compound & symmetry & theory & remark & result \\
\hline
C$_{18}$H$_{34}$N$_{4}$O$_{6}$ & P$\bar{1}$ & r2SCAN+rVV10 & - & energy separation between the two highest valence bands 0.00 eV \\
AcO$_{6}$RuSc & P312 & r²SCAN & - & site-resolved magnetic moment (Ru) 1.13 Bohr magnetons; site-resolved magnetic moment (O) 0.06 Bohr magnetons \\
Sr4Nb3MoO12 & Im-3m & r2SCAN+U & metallic, and in good metals electrons carry most of the heat & K/μ 2.09; speed of longitudinal sound waves 7.13 km s⁻¹; shear wave velocity 3.85 km s⁻¹; average speed of sound 4.30 km s⁻¹; Debye temperature 541 K; glass limit of κ$_{lat}$ 1.5 W/m·K \\
BiCl$_{5}$Hg$_{4}$Se$_{2}$ & P2$_{1}$/c & r2SCAN+rVV10 & - & ⟨V$_{Bader}$⟩(Bi) 20.5 Å³; ⟨V$_{Bader}$⟩(Hg) 27.0 Å³; ⟨V$_{Bader}$⟩(Se) 29.0 Å³; ⟨V$_{Bader}$⟩(Cl) 31.5 Å³ \\